Calculated properties

Q: What does LDA give for CaGeTe2 [R-3m]?
A: The Θ_D (elastic) is 267.4 K.

Q: What does PBEsol give for KCsSe [R-3m]?
A: The Θ_D (elastic) is 136.5 K.

Task: estimate the PBEsol result for TiSi3C4 [Amm2].
Answer: Θ_D (elastic) 860.6 K

Q: What does PBEsol give for SnSrSSe [Pmm2]?
A: The Θ_D (elastic) is 235.2 K.

Task: estimate the N12 result for ordered NaBa0.5Sr0.5Bi [P-4m2].
Answer: Θ_D (elastic) 136.3 K

Task: estimate the PBEsol result for TlY2RbS4 [P-6m2].
Answer: Θ_D (elastic) 269.0 K

Task: estimate the r2SCAN result for InCuPd2 [P4/mmm].
Answer: Θ_D (elastic) 312.4 K

Task: estimate the vdW-DF3-opt2 result for Cs2AgRhCl6 [P-3m1].
Answer: Θ_D (elastic) 133.6 K

Task: estimate the r2SCAN result for Cu2TeS [Cmc21].
Answer: Θ_D (elastic) 185.3 K

Q: What does HISS give for Ta2Cr2C3 [C2/m]?
A: The Θ_D (elastic) is 611.3 K.

Q: What does PBEsol give for Ru2VSi [P4/mmm]?
A: The Θ_D (elastic) is 538.6 K.

Task: estimate the PBEsol+U result for SnBa2OS3 [Immm].
Answer: Θ_D (elastic) 282.7 K

Q: What does PBEsol give for Co5IrTi2 [Amm2]?
A: The Θ_D (elastic) is 464.2 K.

Q: What does PBEsol give for ordered InP0.4As0.6 [Cm]?
A: The Θ_D (elastic) is 257.2 K.

Task: estimate the PBEsol result for ScZr4In [Cmmm].
Answer: Θ_D (elastic) 265.2 K

Q: What does PBEsol give for ZnNiAs [F-43m]?
A: The Θ_D (elastic) is 282.8 K.

Task: estimate the PBEsol result for HgLiKTe2 [I-4m2].
Answer: Θ_D (elastic) 130.6 K

Q: What does PBEsol give for ordered Sr2In0.5Ga2.5Si [Imm2]?
A: The Θ_D (elastic) is 299.5 K.

Task: estimate the HSE06 result for Mg2CdHgTe4 [I-4].
Answer: Θ_D (elastic) 168.6 K

Q: What does PBEsol give for Ti2AlSi [P4/mmm]?
A: The Θ_D (elastic) is 597.2 K.

Task: estimate the PBEsol result for KRhTe2 [P-3m1].
Answer: Θ_D (elastic) 226.2 K

Q: What does PBEsol give for PdAuCa2 [P4/mmm]?
A: The Θ_D (elastic) is 227.4 K.

Q: What does r2SCAN give for RbBrCl2 [R-3m]?
A: The Θ_D (elastic) is 149.2 K.

Q: What does PET-OMat-S (machine-learned potential) give for ZrBa2Li2Se3S2 [C2/m]?
A: The Θ_D (elastic) is 259.4 K.